| formula | space group | theory | DOS within ~0.2 eV of E_F [states/eV per atom] |
|---|---|---|---|
| V₂Ru | P3̄m1, No. 164 | DFT-LDA | 0.603 |
| Zr₂WV₃ | R3̄m, No. 166 | DFT-LDA | 1.500 |